First-principles data

1. β-silver gallium oxide(100) surface, 10.9 Å film: r2SCAN ionization potential (IP) 5.7 eV
2. SnI2O6F2, Cl substituting for O (site 1 of 3) in a sheet, 1 in 18: r2SCAN (remark: doubtful) ionization potential (IP) 6.4 eV
3. monoclinic Hf₃Se₄Te₂ [#12], isolated sheet, 2 layers: TM ionization potential (IP) 5.0 eV
4. MgHgS2 [Pmc21], (010) surface, 14.0 Å film: vdW-DF ionization potential (IP) 6.1 eV
5. monoclinic Ni₂Ge₃O₈(100) surface [#12], 9.4 Å film: HSE06 ionization potential (IP) 6.6 eV
6. SnGe4 [I41/a], (100) surface, 9.2 Å film, hydrogen-capped: r2SCAN ionization potential (IP) 4.9 eV
7. ZrS₂Br₂, Cl atom occupying a Br lattice site in a sheet, 25% Cl: HSE06 (remark: doubtful: the result may have an error that comes from the set-up or the analysis) ionization potential (IP) 6.8 eV
8. rhombohedral CdHg₃ZnTe₅(112̄0) surface [#160], 4.5 Å film: BEEF-vdW ionization potential (IP) 5.4 eV
9. orthorhombic CsO (cesium peroxide) [#64], (110) face, 10.6 Å film: HSE12s ionization potential (IP) 2.8 eV
10. triclinic BaSiTe₃(100) surface [#2], 22.6 Å film: SCAN+rVV10 ionization potential (IP) 4.8 eV
11. InBiS, Te substituting for S in a sheet, 1 in 12: r2SCAN ionization potential (IP) 5.0 eV
12. triclinic PtTeCl₂ [#2], isolated sheet, 1 layer: rVV10 ionization potential (IP) 7.1 eV